amorphous SiZnO₃/4H-SiC gate stack | r2SCAN with hybrid band edges (remark: a learned potential made the glass; this method failed a lab check: barrier for electrons) | conduction band offset (CBO, barrier for electrons) 0.456 eV
YIn/c-BN(001) metal-semiconductor junction | r2SCAN with HSE06 band edges (remark: this method failed its lab check) | n-type Schottky barrier height 3.30 eV | p-type Schottky barrier height 2.49 eV
interface between In(101) and Sc₂Si₂O₇(110) (thortveitite type) | r2SCAN+rVV10 with HSE06 band edges | n-type Schottky barrier height 1.58 eV
YIr/Ga₂AsP(001) metal-semiconductor junction | r2SCAN with HSE06 band edges (remark: this method failed its lab check) | n-type Schottky barrier height 0.61 eV | p-type Schottky barrier height 1.20 eV
TaRu/AlGaAs₂(001) metal-semiconductor junction | r2SCAN with HSE06 band edges (remark: this method failed its lab check) | n-type Schottky barrier height 0.96 eV | p-type Schottky barrier height 0.78 eV
Sc₅Si₃/GaP(110) metal-semiconductor junction | r2SCAN with HSE06 band edges (remark: this method failed its lab check) | n-type Schottky barrier height 1.03 eV | p-type Schottky barrier height 1.21 eV
interfacial Ge occupying the Si site in the C54-TiSi₂(010)/Si(001) contact, 1.35×10¹⁴ atoms/cm² | HSE06 (remark: an idealized interface; the same calculation in r2SCAN failed its lab check) | electron Schottky barrier height 0.38 eV | valence-band Schottky barrier 0.77 eV
tetragonal Pd₄Se(001)/cubic BaSe(100) | r2SCAN+rVV10 with HSE06 band edges (remark: this method failed a lab check: a barrier's change between two metals on one substrate) | n-type Schottky barrier height 1.09 eV | p-type Schottky barrier height 1.58 eV
Ti/AlGaAs₂(001) metal-semiconductor junction | r2SCAN with HSE06 band edges (remark: this method failed a lab check: a barrier's change between two contacts on one III–V crystal; this method failed a lab check: a barrier's change between two nitrides or other such compounds on Si or Ge) | n-type Schottky barrier height 0.66 eV | p-type Schottky barrier height 1.08 eV
ZrB₂/diamond(001) metal-semiconductor junction | r2SCAN with HSE06 band edges (remark: this method failed its lab check) | n-type Schottky barrier height 4.22 eV | p-type Schottky barrier height 1.08 eV
Ti on β-Ga2O3(010) | r2SCAN with HSE06 band edges (remark: this method failed its lab check) | n-type Schottky barrier height -0.01 eV | p-type Schottky barrier height 4.19 eV
Ta₅Si₃/Si(111) metal-semiconductor junction, with Sb segregated at the interface | r2SCAN with HSE06 band edges (remark: this method failed its lab check) | n-type Schottky barrier height 0.45 eV | p-type Schottky barrier height 0.67 eV
tetragonal WSi₂(110)/β-BaO₂H₂(10-1) | r2SCAN+rVV10 with HSE06 band edges (remark: this method failed a lab check: a barrier's change between two metals on one substrate) | n-type Schottky barrier height 2.51 eV | p-type Schottky barrier height 3.97 eV
Fm-3m ThP(100) on F-43m HfPdSn(100) | r2SCAN+rVV10 with HSE06 band edges (remark: this method failed a lab check: a barrier's change between two metals on one substrate) | n-type Schottky barrier height 0.21 eV | p-type Schottky barrier height 0.37 eV
CoAl(110) on Zr-ended SrZrO3(101) (orthorhombic perovskite structure) | r2SCAN+rVV10 with HSE06 band edges | n-type Schottky barrier height 2.12 eV
Be/α-Ga₂O₃(0001) metal-semiconductor junction | r2SCAN with HSE06 band edges (remark: this method failed its lab check) | n-type Schottky barrier height -0.19 eV | p-type Schottky barrier height 4.81 eV
Ir2Si on 4H-SiC(0001) | r2SCAN with HSE06 band edges (remark: this method failed its lab check) | n-type Schottky barrier height 1.86 eV | p-type Schottky barrier height 1.28 eV
C15 LuIr₂(110)/monoclinic Lu₂WO₆(001) | r2SCAN+rVV10 with HSE06 band edges (remark: this method failed a lab check: a barrier's change between two metals on one substrate) | n-type Schottky barrier height 0.50 eV | p-type Schottky barrier height 4.24 eV
rhombohedral As(0001)/cubic CdTe(110) | r2SCAN+rVV10 with HSE06 band edges (remark: this method failed a lab check: a barrier's change between two metals on one substrate) | n-type Schottky barrier height 0.25 eV | p-type Schottky barrier height 1.04 eV
monolayer phosphorene on a Co(0001) electrode | r2SCAN+rVV10 with HSE06 band edges (remark: the sheet didn't stay whole; this method failed a lab check: a barrier's change between two contacts, against spectra) | n-type Schottky barrier height 0.622 eV | p-type Schottky barrier height 0.895 eV
amorphous Zr₀.₆Ta₀.₄O₂.₂/GaN gate stack | r2SCAN with hybrid band edges (remark: a learned potential made the glass; this method failed a lab check: barrier for electrons) | conduction band offset (CBO, barrier for electrons) 1.252 eV
ErAu₂/Ge(001) metal-semiconductor junction | r2SCAN with HSE06 band edges (remark: this method failed its lab check; 4f levels left out) | n-type Schottky barrier height 0.44 eV | p-type Schottky barrier height 0.21 eV
BaGe/c-BN(001) metal-semiconductor junction | r2SCAN with HSE06 band edges (remark: this method failed its lab check) | n-type Schottky barrier height 2.72 eV | p-type Schottky barrier height 3.06 eV
Pm-3m TmMg(100) on P63/mmc MoS2(0001) | r2SCAN+rVV10 with HSE06 band edges (remark: this method failed a lab check: a barrier's change between two metals on one substrate; 4f levels left out) | n-type Schottky barrier height 0.55 eV | p-type Schottky barrier height 0.90 eV
tetragonal TaO₂(100)/tetragonal HfO₂(100) | r2SCAN+rVV10 with HSE06 band edges (remark: this method failed a lab check: a barrier's change between two metals on one substrate) | n-type Schottky barrier height 1.17 eV | p-type Schottky barrier height 5.13 eV
MAX-phase Ti₂GaN(0001)/perovskite YScO₃(100) | r2SCAN+rVV10 with HSE06 band edges (remark: this method failed a lab check: a barrier's change between two metals on one substrate) | n-type Schottky barrier height 1.25 eV | p-type Schottky barrier height 5.05 eV
ScPt/diamond(110) metal-semiconductor junction | r2SCAN with HSE06 band edges (remark: this method failed its lab check) | n-type Schottky barrier height 4.35 eV | p-type Schottky barrier height 0.94 eV
rhombohedral LaCuO₃(10-14)/pyrochlore La₂Zr₂O₇(110) | r2SCAN+rVV10 with HSE06 band edges (remark: this method failed a lab check: a barrier's change between two metals on one substrate) | n-type Schottky barrier height 4.29 eV | p-type Schottky barrier height 1.26 eV
Cu(111) on PbF2(111) (fluorite structure) | r2SCAN+rVV10 with HSE06 band edges | n-type Schottky barrier height 2.32 eV
TiB₂/InGaAs₂(001) metal-semiconductor junction | r2SCAN with HSE06 band edges (remark: this method failed a lab check: a barrier's change between two contacts on one III–V crystal; this method failed a lab check: a barrier's change between two nitrides or other such compounds on Si or Ge) | n-type Schottky barrier height -0.08 eV | p-type Schottky barrier height 0.60 eV
Fm-3m Co2FeAl(100) on Cmcm AgCuS(010) | r2SCAN+rVV10 with HSE06 band edges (remark: this method failed a lab check: a barrier's change between two metals on one substrate) | n-type Schottky barrier height 0.38 eV | p-type Schottky barrier height 0.75 eV
trigonal Sb₂Te(0001)/orthorhombic Sr₃GeO(010) | r2SCAN+rVV10 with HSE06 band edges (remark: this method failed a lab check: a barrier's change between two metals on one substrate) | n-type Schottky barrier height 0.82 eV | p-type Schottky barrier height -0.16 eV